First-principles data

We ran HSE06 on r2SCAN geometries on an O atom (bonded to 3 In and 1 Zn at 1.96 to 2.30 Å) in low-density amorphous InGaZnO₄ (5.53 g/cm³) (quenched structure 2, no defects) (remark: such values missed their lab check; a learned potential made the glass) and found that its ¹⁷O quadrupole coupling C_Q (eQV_zz/h) is -1.77 MHz.